| Compound | System | Method | Remark | Result |
|---|---|---|---|---|
| thermal ALD of NiAl on Al/Ni-terminated NiAl(110) from Ni(tmeda)Cl2, then Al(C2H5)3 | doses: 10 Pa for 2 s then 100 Pa for 10 s, with 5 s purges, tmeda: tetramethylethylenediamine | a mean-field microkinetic model on rev-vdW-DF2 (worse than guessing on published processes) | this model missed its lab check; the model has no sink for the precursor's carbon, so any that stays limits growth; no growth of NiAl, with solid C favoured; that may be false, as this functional puts deposition too far uphill | net Al gain per ALD cycle at a substrate temperature of 300 °C 0.056 atoms/nm²; net Ni gain per ALD cycle at a substrate temperature of 300 °C 0.00 atoms/nm² |
| thermal ALD of CuAl2 on Al/Cu-terminated θ-CuAl2(101) from Cu(P(CH3)3)(acac), then Al(N(CH3)2)3, then H2 | doses: 10 Pa for 2 s then 100 Pa for 10 s then 100 Pa for 10 s, with 5 s purges, acac: acetylacetonate | a mean-field microkinetic model on r²SCAN+rVV10//rev-vdW-DF2 (worse than guessing on published processes) | this model missed its lab check; growth from the precursor alone may be false; the precursor already loosens a ligand as it lands; the model has no sink for the precursor's carbon, so any that stays limits growth; saturation is unsure, as dense layers rebuild the surface; no growth of CuAl2, with solid C favoured; that may be false, as this functional puts deposition too far uphill; the co-reactant alone keeps depositing its own metal | net Al gain per ALD cycle at a substrate temperature of 300 °C 0.00 atoms/nm²; net Cu gain per ALD cycle at a substrate temperature of 300 °C 0.031 atoms/nm² |
| thermal ALD of Ni2Al3 on Al-terminated Ni2Al3(10-11) from Ni(dmap)2, then Al(CH3)2Cl, then H2 | doses: 10 Pa for 2 s then 100 Pa for 10 s then 100 Pa for 10 s, with 5 s purges, dmap: 1-dimethylamino-2-propoxide | a mean-field microkinetic model on optB88-vdW//rev-vdW-DF2 (worse than guessing on published processes) | this model missed its lab check; growth from the precursor alone may be false; the precursor already loosens a ligand as it lands; the model has no sink for the precursor's carbon, so any that stays limits growth; saturation is unsure, as dense layers rebuild the surface; self-limited growth, off the film's composition, with solid C favoured; not yet steady | net Al gain per ALD cycle at a substrate temperature of 200 °C 0.17 atoms/nm²; net Ni gain per ALD cycle at a substrate temperature of 200 °C 0.18 atoms/nm² |
| thermal ALD of CuAl on Al/Cu-terminated η2-CuAl(001) (axes b < c < a) from Cu(P(CH3)3)Cp, then AlH3(N(CH3)3) | doses: 10 Pa for 2 s then 100 Pa for 10 s, with 5 s purges | a mean-field microkinetic model on rev-vdW-DF2 (worse than guessing on published processes) | this model missed its lab check; the precursor already loosens a ligand as it lands; the model has no sink for the precursor's carbon, so any that stays limits growth; the cycles deposit an excess of the co-reactant's metal, off the film's composition, with solid C favoured; the amount may depend on the film's assumed reach; the co-reactant alone keeps depositing its own metal | net Al gain per ALD cycle at a substrate temperature of 200 °C 250000 atoms/nm²; net Cu gain per ALD cycle at a substrate temperature of 200 °C 27 atoms/nm² |
| thermal ALD of RuAl on Al/Ru-terminated RuAl(110) from RuCl4, then AlH(CH3)2 | doses: 10 Pa for 2 s then 100 Pa for 10 s, with 5 s purges | a mean-field microkinetic model on r²SCAN+rVV10//rev-vdW-DF2 (worse than guessing on published processes) | this model missed its lab check; growth from the precursor alone may be false; some by-products' volatility is assumed; the precursor may be bound too weakly, as this method favours another spin; saturation is unsure, as dense layers rebuild the surface; the slab's lower magnetic state isn't used; growth, off the film's composition, with solid C favoured; the amount may depend on the film's assumed reach; the co-reactant alone keeps depositing its own metal; the outcome rests on a by-product's vapour pressure, which is very unsure; the cycles swing, perhaps falsely, and their mean is taken | net Al gain per ALD cycle at a substrate temperature of 300 °C 6.8 atoms/nm²; net Ru gain per ALD cycle at a substrate temperature of 300 °C 0.90 atoms/nm² |